DFT results

DFT (r2SCAN) gives an O atom (bonded to 2 Ga and 2 Zn; to 1 Ga and 2 Zn without the defect; 2.73 Å from the defect) at an O vacancy holding two H (charge 0; as two H on metals; the missing O was bonded to 2 Ga and 1 Zn; nearest metals Ga at 1.8 Å, Zn at 2.0 Å, Zn at 2.5 Å, Zn at 2.6 Å and Zn at 3.5 Å) in amorphous Ga-Zn-O with Ga:Zn = 1:2 (remark: such values missed their lab check; a learned potential made the glass; includes a lasting rearrangement of the glass) a ¹⁷O quadrupole coupling C_Q (eQV_zz/h) of -2.48 MHz and an asymmetry ηQ of the quadrupole coupling tensor of 0.83.
harmonic transition-state theory on r2SCAN+rVV10//rev-vdW-DF2 predicts that SiH4* dissociation to SiH3* + H* on Si/Ir(111) with 7.8 Si atoms/nm² (periodic surface cell of 1.03 square nanometres) (remark: the same calculation in rev-vdW-DF2 missed its lab check on clean surfaces' barriers) has a decadic logarithm of the forward rate coefficient in s⁻¹ at 200 °C of 9.2, a decadic logarithm of the forward rate coefficient in s⁻¹ at 300 °C of 9.6, a decadic logarithm of the forward rate coefficient in s⁻¹ at 400 °C of 9.9, a log10(k_rev/s⁻¹) at 300 °C, per site at unit coverages of -0.8 and a log10 of the reactive sticking coefficient at 300 °C of -2.2.
HSE06 on r2SCAN+rVV10 geometries predicts that La/Al co-doped SrTiO3 perovskite (1 La replacing Sr and 1 Al replacing Ti per 4 f.u.) (most stable configuration found, (110)-oriented film, +2% in-plane biaxial strain, P1 symmetry) (remark: not checked against measurements; for one orientation of the dopants) has a calculated band gap Eg of 3.51 eV.
r2SCAN+rVV10 predicts that the reaction MoO2Cl2 → MoO2Cl* + Cl* (dissociative adsorption) on Ag(111) clean surface (1.15 nm² simulation cell) has a zero-point correction to E_ads before reaction of -0.01 eV and a ΔZPE of reaction (separated reactants → product) of -0.02 eV.
RPBE ΔSCF on r2SCAN+rVV10 geometries gives a surface Ru atom (bonded to 9 Ru, and to In of the adsorbate; level with the adsorbate-free surface's top heavy atom; one of 3 alike) beside reacted InCl3 (split into ClIn (on Ru) and 2 × Cl (on Ru)) on bare Ru(0001) (coverage 0.99 per nm²) (remark: its lab check passed, but had no case like this; other products may be lower) a Ru 3d5/2 binding energy (referenced to the Fermi level, calibrated to one measured line) of 279.62 eV and a Ru 3d5/2 BE shift from the substrate signal of -0.38 eV.
scalar-relativistic r2SCAN gives an isolated pair of neutral Cu atoms (lowest electronic state found, spin-unrestricted) an expectation value of the S² operator with the atoms 2 Å apart of 0.00.
r2SCAN+rVV10 gives MeSO3H adsorbed on bare β-Mo2N(001) (molecular adsorption, coverage 0.69 nm⁻²) (remark: the surface is metastable, as it has a lower form; at best metastable, as a reacted form is lower in r2SCAN+rVV10) an E_def(surface) of 0.11 eV, an E_def(adsorbate) of 0.20 eV, an interaction energy (E_int) of the distorted fragments, adsorbate and surface of -1.79 eV and an Ec^nl contribution to E_ads of -0.42 eV.
r2SCAN+rVV10//rev-vdW-DF2 gives Ir(CH3NC(CH2)NCH3) adsorbed on Si-terminated IrSi(011) (axes b < a < c) (remark: the same calculation in rev-vdW-DF2 missed its lab check) a formation energy relative to Ir(s), CH4(g), NH3(g) and H2(g) of 4.33 eV.
DFT (r2SCAN) gives an In atom (with a share of the trapped electrons; neighbours O at 2.05, 2.12, 2.17 and 2.18 Å; nearest metal In at 3.05 Å; 4.28 Å from the defect) at interstitial H (charge -1; as a hydroxyl; nearest metals Zn at 2.3 Å, In at 2.5 Å, In at 2.6 Å, In at 2.7 Å and In at 2.9 Å) in amorphous InGaZnO4 cooled from the melt at 270 K/ps (remark: a learned potential made the glass; metals trap two of the electrons, and in HSE06 such forms are almost never as stable as charge +1) a ns(defect) − ns(no defect) within the same atom's sphere of 0.06.
PBE0-D3(BJ)//ωB97X-D3(BJ) gives the gas-phase EI fragmentation pathway SiCl2(OSiH3) + e⁻ → [SiCl2]⁺ + SiH3O + 2e⁻ (remark: not checked against measurements) a thermochemical threshold at 0 K of 13.25 eV.
PBE0-D3(BJ) predicts that the gas-phase reaction SiH3(NEtMe) → SiH2(NEtMe) + H has a bond dissociation enthalpy (BDE) at 298 K of 350.9 kJ/mol and an entropy of reaction at 298 K and 1 bar of 115 J/(mol K).
r2SCAN on HSE06 geometries predicts that a Sb_{Si}-Si_{i} pair in diamond cubic Si (charge 0, spin 1/2, about Cs symmetry, nucleus: Si with 4 Si at 2.35 to 2.41 Å, 3.21 Å from the atom with the most spin, mean of 2 alike) has a net spin within the atom's Voronoi cell of 0.027 electrons.
r2SCAN+rVV10 predicts that FC6H4NH2 adsorbed on amorphous Al2O3 with 7.2×10¹⁴ OH/cm² (1.11 nm² periodic slab model) (remark: one patch of a glass that a learned potential made; the slab has a lower form) has a d_min(N_molecule–Al_surface) of 2.10 Å and a q_Bader of the adsorbed molecule of 0.03 e.
RPBE at r2SCAN's lattice predicts that the O_{i} defect in bixbyite In2O3 (space group #206) (charge +1, C1 symmetry, local vibrational mode: the only one, mainly a stretch of O-O) (remark: its lab check passed, but had no case like this) has a harmonic vibrational frequency of 973 cm⁻¹.
HSE06 (partly with r2SCAN force constants) + T-matrix and Boltzmann transport gives V on Hf's site in monoclinic HfO2 (space group P21/c) (charge +1, no free-carrier scattering, 1e20 defects/cm³) (remark: the same calculation in r2SCAN missed its lab check on dopants that give free carriers; the host's anharmonic force constants fit less well than usual) an average inverse relaxation time for phonon-defect scattering at 1.5 THz (mass term only) of 0.52 ns⁻¹, an average inverse relaxation time for phonon-defect scattering at 2 THz (mass term only) of 1.7 ns⁻¹, an average inverse relaxation time for phonon-defect scattering at 3 THz (mass term only) of 10 ns⁻¹, an average inverse relaxation time for phonon-defect scattering at 4 THz (mass term only) of 34 ns⁻¹, an average inverse relaxation time for phonon-defect scattering at 6 THz (mass term only) of 48 ns⁻¹ and an average inverse relaxation time for phonon-defect scattering at 8 THz (mass term only) of 28 ns⁻¹.
HSE06 on r2SCAN geometries gives a Ga atom (bonded to 5 O at 1.91 to 1.98 Å) in amorphous In-Ga oxide (In:Ga = 1:5) (defect-free, quenched sample 2) (remark: such values missed their lab check; a learned potential made the glass) a ⁷¹Ga quadrupole coupling constant (C_Q) of 26.0 MHz.
PBEsol on HSE06 geometries predicts that a Si dangling bond (backed by two Si and one O) with added CH3 (charge 0; 0.2 Å into the amorphous SiO2 from the Si/SiO2 interface at the channel's upper face; nearest its centre are C at 0.2 Å, H at 1.1 Å and H at 1.2 Å) in a stack of film of HfO2 on SiO2-covered Si(001) (remark: atoms' shifts narrowly missed their lab check; one small model of the interface) has an initial-state shift in the 2p binding energy of one silicon atom caused by the defect centered 1.7 Å away of -0.02 eV, a defect-induced O 1s BE shift without final-state effects (mean of 3 atoms 3.0 Å from the defect center) of 0.03 eV, an initial-state shift in the 2p binding energy of one silicon atom caused by the defect centered 3.0 Å away of -0.10 eV, an initial-state shift in the 1s binding energy of one oxygen atom caused by the defect centered 3.1 Å away of -0.02 eV, an initial-state shift in the 2p binding energy of one silicon atom caused by the defect centered 3.2 Å away of -0.07 eV and an initial-state shift in the 1s binding energy of one oxygen atom caused by the defect centered 3.3 Å away of 0.04 eV.
transition-state theory on optB88-vdW//r2SCAN+rVV10 (no better than guessing on published processes) gives the initial uptake of bis(tert-butylimido)bis(dimethylamido)molybdenum after the inhibitor butylphosphonic acid (100 Pa; a layer with a one-molecule gap in each cell wherever it stays) on clean TiN(100) versus amorphous SiO2 with a surface OH density of 4.1 per nm² (partial pressure of the precursor: 10 Pa) (remark: r2SCAN+rVV10 missed its lab check on sticking probabilities; first steps on ideal surfaces, not a film's selectivity; one patch of a glass that a learned potential made; the slab has a lower form; this approach missed its lab check on selectivity; uptake on SiO2 is rough; uptake on TiN(100) may be too low) a log₁₀(r(TiN(100))/r(SiO2)), T = 150 °C of -53.4, a log₁₀(r(TiN(100))/r(SiO2)), T = 250 °C of -43.4 and a log₁₀(r(TiN(100))/r(SiO2)), T = 350 °C of -36.3.
ωB97M-V//r2SCAN+rVV10 with a CCSD(T) cluster correction predicts that the reaction SiH3CH3(g) → SiH2CH3* + H* (dissociative adsorption; SiH2CH3 goes to the Ge atom and H to the Si atom) at the two atoms of one dimer (bare Si and bare Ge) on otherwise H-passivated Si(001)-2×1 surface (2.36 nm² simulation cell) (remark: r2SCAN+rVV10 missed its lab check on barriers) has an activation energy from the adsorbed state of 0.41 eV, a transition-state energy relative to the separated reactants of -0.10 eV and an activation energy of the reverse reaction of 2.18 eV.
HSE06 (partly with r2SCAN force constants) + T-matrix and Boltzmann transport gives Hf on In's site in zinc-blende InP (space group F-43m) (charge +1, no free-carrier scattering, 1e20 defects/cm³) (remark: the same calculation in r2SCAN missed its lab check on dopants that give free carriers; the defect's scattering is probably a little low) a reduction in lattice thermal conductivity at 300 K of 54 % and an added lattice thermal resistivity Δ(1/κL) at 300 K of 16 m K/kW.
ωB97X-D3(BJ) gives gaseous GaMe2(NSi2H6)⁺ (doublet, cation of: (disilylamido)dimethylgallium) a center-to-ligand Ga-C separation of 1.935 Å, an interatomic distance d(Ga-N) of 2.002 Å, a ∠C–Ga–C of 146 ° and an angle between the Ga–C and Ga–N bonds of 107 °.
PBEsol on HSE06 geometries gives the mean line of the regular N atoms inside the Al0.5Ga0.5N in a stack of pseudomorphic Al0.5Ga0.5N/GaN(0001) (remark: one small model of the interface; the alloy is an ordered stand-in) an atom-to-atom standard deviation σ of the N 1s chemical shift (initial state) of 0.05 eV.
r2SCAN on r2SCAN+rVV10 geometries gives a C atom (bonded to 2 H and 2 C; the lower in binding energy of 2 such; one of 2 alike) of gaseous hexane (isolated-molecule calculation) a net Bader charge of the carbon atom in the ground state of 0.07 e and a Bader charge on core-ionised C, counting the hole's positive charge of -1.10 e.
r2SCAN+rVV10 gives the band of the O-H stretch of OH bonded to Si (2 modes per cell) at the reacting site before the step Hf-O-H* + ZrCl4 → Hf-O-ZrCl3* + HCl (earlier: HfCl4 binds at O-H and loses Cl as HCl, then H2O replaces the grafted group's Cl with OH, releasing HCl (three times)) on α-cristobalite SiO2(101) surface with 4.9 single silanol groups per nm² (slab model with a cell area of 1.6 nm²) a mean length of the bonds involved in the stretch of 0.963 Å and a bond-parallel Cartesian force constant k∥ between the two bonded atoms of 49.2 eV/Å².